Computed values

At the r2SCAN meta-GGA level, YRh3Ge2 (P63/mmc) shows a mean Bader effective charge QB of Y of 1.79 e, a mean Bader effective charge QB of Rh of -0.71 e and a mean Bader effective charge QB of Ge of 0.17 e.
At the r2SCAN meta-GGA level, Cu2HfTeSe2 (No. 12) shows a computed bandgap of 0.33 eV.
At the r2SCAN+rVV10 level, KNdS2 (No. 166) shows a density-of-states mass of conduction electrons of 1.4 m_0, a CB effective density of states at room temperature of 4.1e+19 cm⁻³, an energy distance from the lowest conduction band to the next of 2.48 eV, a hole effective mass mh* of 0.93 m_0, an effective hole mass for density of states calculations of 1.7 m_0 and a Nv at room temperature of 5.7e+19 cm⁻³.
According to r2SCAN meta-GGA, Ti5Ga2P2 (No. 64) has an unscreened plasma energy of the conduction electrons of 2.22 eV, a smallest eigenvalue of the unscreened plasma frequency tensor of 1.73 eV, a lowest plasmon energy of 18.42 eV, a solar absorptivity of the opaque material of 46 %, a luminous transmittance T_lum for a 10 nm thin film of 25 % and a hyperbolic window width of 0.00 eV.